Computed values

mBEEF run on Be2KCsBr6 (Cm, No. 8), -1.5% biaxial strain in the (100) plane finished: energy relative to the unstrained structure = 2.084 meV atom⁻¹, mean in-plane stress (negative in compression) = -0.592 GPa
DFT-r2SCAN run on ZrRuFeSn (F-43m), +1.6% uniaxial strain along [110] finished: energy relative to the unstrained structure = 3.449 meV atom⁻¹, uniaxial stress (tension positive) = 4.322 GPa
DFT (LDA) run on Al3InSb4 (Pmm2, No. 25), -0.8% uniaxial strain along [100] finished: energy relative to the unstrained structure = 0.457 meV atom⁻¹, uniaxial stress (tension positive) = -0.604 GPa
GFN1-xTB (tight binding) run on SiSn (P63mc, No. 186), -1.5% biaxial strain in the (0001) plane, other dimensions held finished: energy relative to the unstrained structure = 5.235 meV atom⁻¹, mean in-plane stress (negative in compression) = -1.999 GPa
rev-vdW-DF2 run on 3R-CuLaO2, +2.4% biaxial strain in the (0001) plane, other dimensions held finished: energy relative to the unstrained structure = 13.99 meV atom⁻¹, mean in-plane stress (negative in compression) = 4.806 GPa
DFT-HSE06 run on rutile germanium dioxide (P42/mnm, No. 136), +6.75% shear strain between [001] and [110] finished: energy relative to the unstrained structure = 20.93 meV atom⁻¹, shear stress = 10.72 GPa
Stillinger-Weber (force field) run on HgCd4S4Te (Imm2, No. 44), -1% biaxial strain in the (001) plane finished: energy relative to the unstrained structure = 1.573 meV atom⁻¹, mean in-plane stress (negative in compression) = -0.963 GPa
DFT-PBEsol run on Cd2PbS3 (Imm2, No. 44), +4.5% uniaxial strain along [001], other dimensions held finished: energy relative to the unstrained structure = 9.907 meV atom⁻¹, uniaxial stress (tension positive) = 2.527 GPa
PET-MAD-S 1.6+D3(BJ) (machine-learned potential) run on MgCaLi2Br4Cl2 (P1, No. 1), -1% uniaxial strain along [010] finished: energy relative to the unstrained structure = 0.276 meV atom⁻¹, uniaxial stress (tension positive) = -0.380 GPa
DFT-PBEsol run on aluminum niobate (P2/c, No. 13), -1% biaxial strain in the (100) plane finished: energy relative to the unstrained structure = 1.704 meV atom⁻¹, mean in-plane stress (negative in compression) = -2.688 GPa
PET-OMAD-S (machine-learned potential) run on boron nitride (F-43m, No. 216), +1% biaxial strain in the (111) plane, other dimensions held finished: energy relative to the unstrained structure = 3.509 meV atom⁻¹, mean in-plane stress (negative in compression) = 9.457 GPa
DFT-r2SCAN run on Ti3Si4C7 (R3m, No. 160), +2% biaxial strain in the (10-10) plane finished: energy relative to the unstrained structure = 12.15 meV atom⁻¹, mean in-plane stress (negative in compression) = 8.245 GPa
DFT (LDA) run on CuAl (P6/mmm, No. 191), +2.4% uniaxial strain along [1-100] (remark: doubtful) finished: energy relative to the unstrained structure = 3.850 meV atom⁻¹
PET-OMat-S (machine-learned potential) run on AlGaScN3 (Imm2, No. 44), +1.5% uniaxial strain along [010], other dimensions held finished: energy relative to the unstrained structure = 2.117 meV atom⁻¹, uniaxial stress (tension positive) = 4.392 GPa
r²SCAN+rVV10 run on WTe2 (R3m), +3% biaxial strain in the (0001) plane, other dimensions held finished: energy relative to the unstrained structure = 22.52 meV atom⁻¹, mean in-plane stress (negative in compression) = 4.419 GPa
rVV10 run on titanium disulfide (P63mc, No. 186), +2.4% biaxial strain in the (0001) plane, other dimensions held finished: energy relative to the unstrained structure = 11.11 meV atom⁻¹, mean in-plane stress (negative in compression) = 3.619 GPa